Simulation summary

At the rVV10 level, a 2D form of monoclinic VSnS₄ (space group C2/m, #12) (2L) shows a cleavage energy of 0.36 J/m2.

At the DFT-LDA level, a 2D form of monoclinic TiSnSe₄ (space group P2/m, #10) (2L) (remark: doubtful: it includes the strain energy of another functional's geometry) shows a cleavage energy of 0.24 J/m2.

According to r2SCAN+D3(BJ), a 2D form of monoclinic NbZrS₂Te₂ (space group P2/m, #10) (1L) has a cleavage energy of 0.43 J/m2.

At the PBE+D3(BJ) level, a 2D form of trigonal ZrSeTe (space group P3m1, #156) (3L) shows a cleavage energy of 0.51 J/m2.

According to rev-vdW-DF2, a 2D form of β-ZrNCl (1L) has a cleavage energy of 0.23 J/m2.

According to PBE+D3(BJ), a 2D form of trigonal VSeTe (space group P-3m1, #164) (3L) has a cleavage energy of 0.61 J/m2.

According to PBE+D3(BJ), a 2D form of trigonal IrAsI (space group P3m1, #156) (1L) has a cleavage energy of 0.81 J/m2.

At the rev-vdW-DF2 level, a 2D form of hexagonal BN (space group P-6m2, #187) (4L) shows a cleavage energy of 0.39 J/m2.